First-principles data

With r2SCAN+rVV10, we obtain for a Mo atom (in ClMoO2; bonded to 2 O and Cl, and to Ru of the surface) of the adsorbed product of the step MoO2Cl2 → MoO2Cl* + Cl* on clean (0001) surface of ruthenium (areal coverage of 0.99 per square nanometer) (remark: the product may have lower forms) a Mo-O bond distance of 1.78 angstrom, a Mo-Cl bond distance of 2.27 angstrom, a Mo(adsorbate)-Ru(surface) bond distance of 2.48 angstrom and a height along the surface normal, measured from the adsorbate-free slab's topmost heavy atom of 2.1 angstrom.
With LAK, we obtain for Cu1 Ge2 Hf1 (space group P4/nmm) (after r2SCAN structural relaxation) a mean Fermi velocity vF of 6.82 ×10⁵ m/s.
With B2GP-PLYP-D3(BJ)//ωB97X-D3(BJ), we obtain for ion-pair production in the gas phase (e + IrBr(CO) → CO⁺ + IrBr⁻ + e) (remark: not checked against measurements; a ground state's spin is unsure) a thermodynamic energy threshold E_thr at 0 K of 14.75 eV.
With ωB97M-V//PBE0-D3(BJ), we obtain for the gas-phase reaction Hf(NH2)4 → Hf(NH2)3 + NH2 (remark: not checked against measurements) a reaction enthalpy for bond cleavage at 298 K of 444.5 kJ/mol, a reaction Gibbs free energy at 298 K and 1 bar of 398 kJ/mol, a reaction Gibbs free energy at 500 K and 1 bar of 367 kJ/mol and a reaction Gibbs free energy at 700 K and 1 bar of 338 kJ/mol.
Calculations on the aqueous cleavage of the Si-O bond of SiH(SiH3)2-OH (a cluster model of silicon) by F⁻ (associative pathway, 3 additional explicit waters, etchant concentration 1 mol/L) with ωB97M-V/C-PCM//B3LYP-D4 (remark: this method missed its lab check; the change with temperature is unreliable) yield a log10 of the per-bond transition state theory rate in s⁻¹ at 80 °C in 1 M etchant of -0.9.
Calculations on the reaction O-Hf(NEtMe)3* → O-Hf(NEtMe)(NMeCHMe)* + HNEtMe (hydrogen transfer between ligands; following O-H* + Hf(NEtMe)4 → O-Hf(NEtMe)3* + HNEtMe; the grafted Hf is bonded to one O and one OH of the surface) on α-cristobalite SiO2(101) terminated by 4.9 non-geminal single silanol groups per nm² (1.63 nm² surface cell) with r2SCAN+rVV10 (remark: not checked against measurements; other bonds change too) yield an Ea,rev (from adsorbed products) of 0.79 eV and an energetic span of the reaction path, desorption included (largest rise from any state to a later one) of 1.92 eV.
With r2SCAN-D4/SMD//B3LYP-D4, we obtain for Si–N bond cleavage in the silicon nitride cluster model Si(NH2)3-NH2 by F⁻ with NH4⁺ in aqueous solution (microsolvated by 3 additional H2O, c(preassociated etchant) = 1 mol/L, associative path) (remark: this method missed its lab check) a free energy of the pre-reaction complex with respect to the isolated reactants at 25 °C of 10.1 kJ/mol, a G(TS1) − G(separated reactants) for Si–F formation at 25 °C of 37.0 kJ/mol, a Gibbs free energy at 25 °C of adduct intermediate Int1 referenced to the infinitely separated reactants of -17.6 kJ/mol, a relative Gibbs energy of the adduct INT2 (25 °C, separated reactants as zero) of -16.6 kJ/mol, a ΔG of TS2 vs. separated reactants (Si–N cleavage, 25 °C) of -0.4 kJ/mol and a G_rel of the product complex (25 °C, reference: infinitely separated reactants) of -59.8 kJ/mol.
With HSE, we obtain for a Si dangling bond (backed by two Si and one Ge, a model of the Pb1 centre) near the interface of SiO2/Si0.75Ge0.25(001) strained to Si (1.0 Å into the Si0.75Ge0.25 from interface 1, total charge -1, reaction: Si-H + H in a bond of the channel → bare Si + H2) (remark: one path at one site in one model; the bonds that change differ from those named; this method missed its lab check) an energy of the transition state relative to the neutral dangling bond alone, H2 in the gas and an electron at the conduction edge of Si0.75Ge0.25 of 1.14 eV.
With r2SCAN-D4//rev-vdW-DF2, we obtain for solid Mo(C9H15N2Si)2O2 (C9H15N2Si has SMILES Cc1cccc([N-][Si](C)(C)C)n1) (4 formula units per primitive cell of the P21/c molecular crystal) (remark: the same calculation in rev-vdW-DF2 missed its lab check on differences between like compounds) a sublimation energy at 0 K without ZPE of 151.8 kJ/mol, a sublimation enthalpy at 298 K, estimated as the static lattice energy magnitude minus 2RT of 146.9 kJ/mol and a static sublimation energy (D4 dispersion term only) of 96.7 kJ/mol.
With LAK on r2SCAN geometries, we obtain for an O atom (bonded to 3 In and 1 Ga; 3.28 Å from the defect) at an O vacancy (charge 0; the missing O was bonded to 3 In; nearest metals In at 1.7 Å, In at 1.9 Å, In at 2.3 Å, In at 3.1 Å and Ga at 3.3 Å) in amorphous mixed oxide of indium, gallium and zinc in the atomic proportions 2:1:1 (remark: such values missed their lab check; a learned potential made the glass) a NQCC C_Q for ¹⁷O of -1.94 MHz.
Calculations on polar Pca2₁ ZrO2 containing Sr on 3.12% of cation sites together with compensating O-site vacancies on 1.56% of O sites ((111) film, +1% biaxial strain, Zr31SrO63 SQS cell, homogeneous polarization switching via Pbcm with O crossing the cation planes) with r²SCAN (remark: the same calculation in r2SCAN+rVV10 missed its lab check; real films switch at far lower fields) yield an intrinsic coercive field from the maximum slope of the switching path, forward of 16.2 MV/cm and a backward-switching intrinsic Ec, from the steepest gradient of the energy–polarization path of 15.0 MV/cm.
Calculations on the third transition state in the aqueous cleavage of the Si-Si bond of SiH2-SiH2 in the ring SiH2(SiH2)5 (a cluster model of amorphous silicon) by OH⁻ (3 further explicit waters, etchant at 1 mol/L, associative path; at this point: H transfer) with B3LYP-D4/C-PCM yield a distance between the central Si and the leaving Si of 4.091 angstrom and a magnitude of the imaginary wavenumber of 972 cm^-1.
With r²SCAN, we obtain for an O atom (bonded to 1 In and 3 Zn; 3.20 Å from the defect) at an O vacancy (charge 0; the missing O was bonded to 2 Ga and 1 Zn; nearest metals Ga at 1.1 Å, Zn at 2.1 Å, Ga at 2.8 Å, Ga at 3.0 Å and Ga at 3.2 Å) in InGaZnO4 in the amorphous state (remark: not checked against measurements; a learned potential made the glass; with the core hole its sign may differ) an O 1s XPS binding energy shift (initial-state approximation) referenced to the mean of all O sites in the defect-free film of 0.02 eV and a ΔEB(O 1s, initial state) with respect to the same site in the defect-free cell of 0.09 eV.
With harmonic transition-state theory on optB88-vdW//rev-vdW-DF2, we obtain for the reaction Rh(CH2CHCHCH2)(Cp)* → Rh(Cp)* + CH2CHCHCH2* on Rh(111) (remark: the same calculation in rev-vdW-DF2 missed its lab check on barriers; DFT didn't follow the whole path) a log10(kf/s⁻¹) at 200 °C of 7.2, a log10(kf/s⁻¹) at 300 °C of 8.2, a log10(kf/s⁻¹) at 400 °C of 8.9, a log10 of the backward rate constant in site⁻¹ s⁻¹ at 300 °C and unit coverages of 2.8 and a log10 γ at 300 °C, γ = reaction probability per gas-surface collision of 0.0.
Calculations on an inhibitor layer of benzotriazole (bound by benzotriazole + OH* → C6H4N3* + H2O) on amorphous HfO2 film surface with an areal OH density of 6.7/nm² (1.19 nm² supercell) with ωB97M-V//r2SCAN+rVV10 (remark: r2SCAN+rVV10 missed its lab check on layers' densities and losses; one patch of a glass that a learned potential made) yield a saturation coverage θ_sat (filled until no sites remain or further molecules gain over 0.5 eV less than the first) of 4.2 molecules per nm².
Calculations on the gas-phase dissociative electron attachment e⁻ + PtHMe3 → PtMe3⁻ + H with CCSD(T)//ωB97X-D3(BJ) (remark: not checked against measurements) yield a thermodynamic energy threshold E_thr at 0 K of 0.30 eV.
Calculations on the gas-phase reaction Ti(CH3)2Cp2 → Ti(CH2)Cp2 + CH4 with CCSD(T)//PBE0-D3(BJ) (remark: the same calculation in ωB97M-V missed its lab check on main-group barriers) yield a ΔH‡_298 (single step) of 112.7 kJ/mol.
With transition-state theory on r2SCAN+rVV10, we obtain for tricarbonyl(2,3-dimethylbutadiene)ruthenium adsorbed on Si(100)-(2×1), with one Cl on each dimer atom (1.18 nm² cell) (remark: not checked against measurements) a lg(k_des/s⁻¹), molecular desorption, T = 150 °C of 12.7.
Calculations on zincblende AlN with 41.7% Sc cation substitution (σ = 0, single SQS configuration, Al28Sc20N48) with DFT-LDA (remark: not checked against measurements) yield an energy above the wurtzite phase of 119.2 meV per formula unit.
Calculations on H_i in a-In-Ga-Zn-O (In:Ga:Zn = 4:1:1) (EF at the CBM, referenced to ½H2) with DD-PBE0 (remark: a learned potential made the glass; the activation energy is too high, to judge by measurements) yield a σ(E_f,min + Em,LR) over samples, q = +1 of 0.07 eV.
With HSE, we obtain for wurtzite AlN with Be on 4.17% of the cation sites and Si on 4.17% of the cation sites (stress-free, one quasi-random Al44Be2Si2N48 cell, single domain) (remark: the same calculation in r2SCAN+rVV10 missed its lab check) a piezoelectric strain constant d33 of 5.0 pm/V, a piezoelectric strain constant d31 of -2.0 pm/V, a piezoelectric strain constant d15 of -2.3 pm/V and a d33,f of a substrate-clamped film along the c axis of 3.89 pm/V.
Calculations on SiH(NMe2)3 adsorbed on bare cubic TaN(100), distorted (not dissociated, surface concentration 0.65E14 cm-2) with r2SCAN+rVV10 (remark: the thin slab distorts; the surface is metastable, as it has a lower form) yield a surface deformation energy of 0.49 eV, a deformation energy of the adsorbate of 3.50 eV, an interaction term of the adsorption energy, with adsorbate and surface in their deformed geometries of -6.47 eV and a nonlocal vdW term of the adsorption energy of -0.96 eV.
Calculations on the gas-phase dissociative ionization e⁻ + P(OEt)2 → P(OEt) + OEt⁺ (rearranged) + 2 e⁻ with CCSD(T)//ωB97X-D3(BJ) (remark: not checked against measurements) yield a thermodynamic energy threshold E_thr at 0 K of 9.91 eV.
With optB88-vdW//rev-vdW-DF2, we obtain for EtCpH adsorbed on Ni-terminated δ-Ni2Si(100) (axes b < a < c) (EtCpH: 1-ethylcyclopentadiene) (remark: the same calculation in rev-vdW-DF2 missed its lab check on binding energies) a Gibbs adsorption energy within the harmonic approximation at 200 °C and 10 Pa of -0.74 eV, a Gibbs adsorption energy within the harmonic approximation at 300 °C and 10 Pa of -0.45 eV and a Gibbs adsorption energy within the harmonic approximation at 400 °C and 10 Pa of -0.16 eV.